compound, symmetry, system, functional, remark, result
Ga₄CaO₇, "C2/c, no. 15", -, LDA, -, energy of formation -2.47 eV/atom
Cd₈O₂SeS₅, "Pm, no. 6", -, r2SCAN, -, calculated band gap 1.08 eV
L12 SnPt₃, -, "Cd_Sn, 1 in every 8 substituted", PBEsol, -, density of states within about 0.4 eV of the Fermi level 0.413 states/eV per atom
In₃PAsSb, "P-4m2, no. 115", "Ge_In (next to 2 As and 2 P), 1 in every 12 substituted", r2SCAN, -, lattice constant a 4.383 Å; lattice constant c 18.37 Å; mean distance from the doped site to its 4 nearest neighbours 2.494 Å; change in volume per atom -0.796 %
chalcopyrite SnZnN₂, -, "As_N, 1 in every 16 substituted", r2SCAN, -, lattice constant a 4.822 Å; lattice constant c 9.662 Å; mean distance from the doped site to its 4 nearest neighbours 2.388 Å; change in volume per atom 4.196 %
Mo₂V₄SrBaO₁₆, "C2/m, no. 12", -, SevenNet-0 (machine-learned potential), -, elastic Debye temperature 186.8 K
ordered Ta₀.₅Nb₀.₅Pd₃, "P-6m2, no. 187", -, LDA, doubtful: it includes the strain energy of another functional's geometry, energy of mixing from NbPd3 and TaPd3 in the P63/mmc structure -0.237 meV/atom
SnGe₁₀Si, "Cm, no. 8", "neutral v_Ge (site 5 of 10), 36 atoms per supercell, pure elements as reference", SevenNet-0 (machine-learned potential), doubtful: a label or description may not fit the structure that was computed, defect formation energy 0.89 eV